Simulation summary

Task: estimate the PBE result for a sheet of WMoS2Se2 (+3.2% uniaxial strain along a shortest lattice vector, other dimensions held).
Answer: ionization energy 5.50 eV

Task: estimate the PBE result for InGaAl2N4 (P3m1).
Answer: volume 12.2 Å³/atom

Q: What does r2SCAN+D3(BJ) give for Sb₃Al₄P₄As₃ (R3m, rhombohedral)?
A: The density of states within about 0.4 eV of the Fermi level is 0.117 states/eV per atom.

Task: estimate the PBE result for Cd₂BiBr (R-3m, rhombohedral) (at 2 GPa).
Answer: volume 28.8 Å³/atom